Q: What does r²SCAN+SOC give for a neutral Te interstitial in La8P3NTe4 (R-3m) (32-atom cell)?
A: The density of states within about 0.4 eV of the Fermi level is 0.308 states/eV per atom.

Task: estimate the GGA-PBEsol result for platinum-site gold (AuPt) in L12-ordered Fe$_{3}$Pt (on 1 of 8 sublattice sites).
Answer: density of states within about 0.4 eV of the Fermi level 1.200 states/eV per atom, spin polarisation near the Fermi level -29.89 %, net spin moment of the cell 64.62 μB and largest spin moment on one atom 2.646 μB

Q: What does TM give for Y4O (Pm-3m)?
A: The density of states within about 0.4 eV of the Fermi level is 1.230 states/eV per atom.

Task: estimate the r²SCAN+SOC result for gold-site silver (AgAu) (next to 4 Al and 9 Au) in Au$_{7}$Al$_{5}$ (C2/m, #12) (on 1 of 21 sublattice sites).
Answer: density of states within about 0.4 eV of the Fermi level 0.255 states/eV per atom

Task: estimate the r²SCAN+SOC result for tin-site cobalt (CoSn) in Ta$_{3}$Sn (Pm$\bar{3}$n, #223) (12.5% Co-doped).
Answer: density of states within about 0.4 eV of the Fermi level 0.965 states/eV per atom

Q: What does MS-B86bl give for aluminum-site tin (SnAl) (next to 3 Ag and 9 Al) in AgCu$_{3}$Al$_{3}$ (R3m, #160) (16.7% Sn-doped)?
A: The density of states within about 0.4 eV of the Fermi level is 0.315 states/eV per atom.

Task: estimate the GGA-PBEsol result for La$_{2}$Zn$_{3}$Ag$_{5}$ (C2, #5).
Answer: density of states within about 0.4 eV of the Fermi level 0.633 states/eV per atom

Q: What does r²SCAN+SOC give for the neutral iridium vacancy (VIr) (site 2 of 3) in Sr$_{2}$Ir$_{4}$InGe$_{3}$ (P$\bar{4}$m2, #115) (supercell of 30 atoms)?
A: The density of states within about 0.4 eV of the Fermi level is 0.451 states/eV per atom.

Q: What does HSE give for a neutral silicon antisite on the tantalum site (SiTa) in TaSiTe (P4/nmm, #129) (supercell of 24 atoms)?
A: The density of states within about 0.4 eV of the Fermi level is 0.322 states/eV per atom.

Task: estimate the r²SCAN+SOC result for rhodium-site silver (AgRh) (next to 8 Cu and 4 Rh) in Rh$_{3}$Cu$_{4}$ (I4/mmm, #139) (16.7% Ag-doped).
Answer: density of states within about 0.4 eV of the Fermi level 0.734 states/eV per atom

Q: What does HSE12s give for Cu$_{10}$Sn$_{3}$ (P6$_{3}$/m, #176)?
A: The density of states within about 0.4 eV of the Fermi level is 0.173 states/eV per atom.

Q: What does rSCAN give for the neutral palladium vacancy (VPd) in Zr$_{2}$Nb$_{2}$Pd (I4/mmm, #139) (supercell of 25 atoms)?
A: The density of states within about 0.4 eV of the Fermi level is 0.946 states/eV per atom.

Task: estimate the GGA-PBEsol result for Y8CSe3S4 (R-3m).
Answer: density of states within about 0.4 eV of the Fermi level 0.339 states/eV per atom

Q: What does GGA-PBEsol give for LaPd6Cu6 (C2/m)?
A: The density of states within about 0.4 eV of the Fermi level is 0.335 states/eV per atom.

Task: estimate the HSE result for AuInSn (P63mc).
Answer: density of states within about 0.4 eV of the Fermi level 0.364 states/eV per atom

Task: estimate the r²SCAN-L result for TiV$_{3}$Mo$_{4}$Pd$_{4}$ (I4mm, #107).
Answer: density of states within about 0.4 eV of the Fermi level 0.848 states/eV per atom and energy of mixing from VMoPd and TiMoPd in the P4/nmm structure -5.938 meV/atom

Task: estimate the GGA-PBEsol result for NbPd2 (Immm).
Answer: density of states within about 0.4 eV of the Fermi level 0.630 states/eV per atom

Q: What does TM give for a neutral aluminum antisite on the copper site (AlCu) (next to 6 Al and 8 Cu) in Cu$_{4}$Al$_{3}$ (R$\bar{3}$, #148) (supercell of 28 atoms)?
A: The density of states within about 0.4 eV of the Fermi level is 0.259 states/eV per atom.

Q: What does GGA-PBEsol give for tantalum-site molybdenum (Mo$_\text{Ta}$) (site 2 of 3) in Ti$_{3}$Ta$_{3}$V$_{2}$C$_{4}$ (P3m1, #156) (on 1 of 12 sublattice sites)?
A: The density of states within about 0.4 eV of the Fermi level is 0.726 states/eV per atom, the spin polarisation near the Fermi level is 11.07 %, the net spin moment of the cell is 10.83 μB and the largest spin moment on one atom is 1.302 μB.

Task: estimate the GGA-PBEsol result for yttrium-site zirconium (ZrY) in Y$_{2}$Sc$_{5}$N$_{7}$ (Immm, #71) (on 1 of 4 sublattice sites).
Answer: density of states within about 0.4 eV of the Fermi level 0.082 states/eV per atom

Task: estimate the DFT-LDA result for a neutral Sr interstitial in Sr6Mg2N (Fm-3m) (36-atom cell).
Answer: density of states within about 0.4 eV of the Fermi level 0.945 states/eV per atom

Task: estimate the BEEF-vdW result for a neutral phosphorus antisite on the copper site (PCu) in copper(I) tetrathiophosphate (Cu$_{3}$PS$_{4}$) (P$\bar{4}$3m, #215) (supercell of 32 atoms).
Answer: density of states within about 0.4 eV of the Fermi level 0.118 states/eV per atom

Q: What does HSE give for a neutral S interstitial in La2NiS (Cmcm) (32-atom cell)?
A: The density of states within about 0.4 eV of the Fermi level is 0.511 states/eV per atom.

Task: estimate the GGA-PBEsol result for the neutral silver vacancy (VAg) (next to 3 Ag, 3 Ir and 8 Sc) in Sc$_{4}$IrAg$_{3}$ (R$\bar{3}$m, #166) (supercell of 32 atoms).
Answer: density of states within about 0.4 eV of the Fermi level 0.808 states/eV per atom

Q: What does PBEsol+U give for infinite-layer LaNiO$_{2}$?
A: The density of states within about 0.4 eV of the Fermi level is 0.106 states/eV per atom, the spin polarisation near the Fermi level is 54.24 % and the largest spin moment on one atom is 0.974 μB.

Task: estimate the r²SCAN+D3(BJ)-ATM result for Ba$_{2}$Ru$_{7}$O$_{18}$ (P$\bar{1}$, #2) (remark: doubtful).
Answer: density of states within about 0.4 eV of the Fermi level 0.339 states/eV per atom, spin polarisation near the Fermi level -14.57 % and largest spin moment on one atom 1.280 μB

Q: What does r²SCAN give for TiCoCu (P4/nmm, #129)?
A: The density of states within about 0.4 eV of the Fermi level is 0.522 states/eV per atom, the spin polarisation near the Fermi level is -31.00 % and the largest spin moment on one atom is 1.265 μB.

Q: What does r²SCAN+rVV10 give for Al substituting for Si in Nb2Cr3Si (P63/mmc) (1 in 6)?
A: The density of states within about 0.4 eV of the Fermi level is 0.526 states/eV per atom.

Q: What does GGA-PBEsol give for Pd3CuSe6 (R3)?
A: The density of states within about 0.4 eV of the Fermi level is 0.432 states/eV per atom.

Q: What does r²SCAN give for Hf$_{2}$TiCN$_{2}$ (P$\bar{3}$m1, #164)?
A: The density of states within about 0.4 eV of the Fermi level is 0.324 states/eV per atom.

Q: What does r²SCAN give for neutral interstitial lanthanum (La$_\text{i}$) in LaRu$_{2}$GeP (I4mm, #107) (supercell of 25 atoms)?
A: The density of states within about 0.4 eV of the Fermi level is 0.376 states/eV per atom.

Task: estimate the DFT-LDA result for Nb$_{8}$Mn$_{3}$Fe$_{5}$ (Pm$\bar{3}$m, #221).
Answer: density of states within about 0.4 eV of the Fermi level 0.989 states/eV per atom, spin polarisation near the Fermi level 36.07 % and largest spin moment on one atom 1.058 μB